Calculated properties

crystal	symmetry	system	functional	remark	density of states within about 0.4 eV of the Fermi level [states/eV per atom]
trigonal Ta5VCN5	P3m1	neutral missing tantalum atom (Va(Ta)) (site 2 of 5), 48-atom cell	TASK	-	0.236
tetragonal TaNb2Rh3	P4/mmm	hafnium incorporated on the tantalum sublattice (Hf(Ta)), 1 in 4	r2SCAN	-	0.790
monoclinic Ti5O	C2/c	-	PBEsol	-	0.864
orthorhombic WGa2SbO8	Cmmm	-	r2SCAN	doubtful: two programs disagree under PBEsol	0.136
tetragonal CsKIn2Pb2	P4mm	neutral cesium-on-potassium antisite defect (Cs(K)), 24-atom cell	PBEsol	doubtful	0.207
orthorhombic HfTiMoC2N	Imm2	-	optB88-vdW	-	0.384
cubic Ta2WMo	Fm-3m	vanadium incorporated on the molybdenum sublattice, 1 in 8	HSE06	-	0.693
orthorhombic GeSi6C	Pmm2	neutral missing silicon atom (v(Si)) (site 4 of 6), 32-atom cell	GFN1-xTB (tight binding)	-	0.240
Nb2CoSi2	C2/m	Pt substituting for Co, 1 in 6	r²SCAN+rVV10	-	0.492
monoclinic MoReS3Te	Pm	neutral lithium interstitial defect (Li(i)), 24-atom cell	rVV10	-	0.441
Ir (iridium)	-	-	PBEsol	-	0.928
Y8CP3S4	R-3m	B substituting for S (site 1 of 2), 1 in 8	vdW-DF3-opt1	-	0.244
monoclinic La2Ir2Cu	C2/m	hafnium incorporated on the lanthanum sublattice (Hf(La)), 1 in 12	LDA	-	0.628
trigonal Ta2Mo3C2N3	P3m1	-	PBEsol	doubtful	0.240
orthorhombic La3IrAu	Cmcm	neutral hydrogen interstitial defect (H(i)), 30-atom cell	HSE06	-	0.703
CuTeSe	P213	P substituting for Se, 12.5% P	PBEsol+SOC	-	0.599